DFT results

r²SCAN+rVV10 with HSE06 band edges predicts that C2/c Y2GeO5(10-1) on P63/mmc MoTe2(0001) has a valence offset (film less substrate) of -2.77 eV and a conduction offset (film less substrate) of 1.88 eV.